Within RPA@PBEsol//r²SCAN+rVV10, SiCl4 adsorption on OH- and H-covered Si(100)-2×1, one OH and one H per dimer, all OH on the same side of the row (intact molecule, surface coverage 0.85 nm^-2) (remark: not checked against measurements) is found to have a binding energy to the surface (negative if bound) of -0.28 eV.

Within rev-vdW-DF2//r²SCAN+rVV10, SiMe3(NMe2) adsorbed on α-cristobalite SiO2(101) with 4.9 F per nm² (intact molecule, surface coverage 0.61 nm^-2) (remark: not checked against measurements) is found to have a binding energy to the surface (negative if bound) of -0.45 eV.